DFT results

Q: What does ωB97M-V/SMD//B3LYP-D4 with no outer waters give for aqueous [Cu(C5H7O2)(OH)]⁻ (T-shaped, singlet, ligand bound by 2 carbonyl O; ligand, in any protonation state: acetylacetonate)?
A: The lowest Wiberg bond order from Cu to the ligand's carbonyl O is 0.06, the highest Wiberg bond order from Cu to the ligand's carbonyl O is 0.20 and the Wiberg bond index (WBI) between Cu and the hydroxo ligand is 0.28.